Simulation summary

compound; symmetry; case; method; result
Ga2Al3Sb5; I-4m2; -; PBEsol; "lowest q = 0 optical phonon frequency ν_opt (minus sign if imaginary) 44.17 1/cm; lattice thermal conductivity at room temperature, averaged over x, y and z 29.13 W m⁻¹ K⁻¹; κ_ph(300 K) perpendicular to the c axis 32.44 W m⁻¹ K⁻¹; isotopically pure lattice thermal conductivity κ_pure at room temperature, averaged over x, y and z 29.66 W m⁻¹ K⁻¹"
ordered Ta0.5Nb0.5Ru2Pt; I4/mmm; -; SevenNet-l3i5 (machine-learned potential); lowest q = 0 optical phonon frequency ν_opt (minus sign if imaginary) -38.41 1/cm
Ba2Pt2RhAuB4; C222; -; r2SCAN; lowest q = 0 optical phonon frequency ν_opt (minus sign if imaginary) 47.36 1/cm
Al3InS6; R3; -; PBEsol; "lowest q = 0 optical phonon frequency ν_opt (minus sign if imaginary) 101.7 1/cm; orientationally averaged electronic relative permittivity ε_r,∞ 7.894; polarization-averaged long-wavelength refractive index 2.809; n_e − n_o 0.014"
NaCl-type strontium oxide; -; +1% uniaxial strain along [110]; r2SCAN; lowest q = 0 optical phonon frequency ν_opt (minus sign if imaginary) 208.8 1/cm
ordered TaW0.5Mo1.5; P4/mmm; -; PET-OMat-S (machine-learned potential); lowest q = 0 optical phonon frequency ν_opt (minus sign if imaginary) 79.89 1/cm
ditantalum silicide; I4/mcm; -; HSE06; lowest q = 0 optical phonon frequency ν_opt (minus sign if imaginary) 103.7 1/cm
NiAuIn2; P4/mmm; at 10 GPa; PBEsol; lowest q = 0 optical phonon frequency ν_opt (minus sign if imaginary) 67.85 1/cm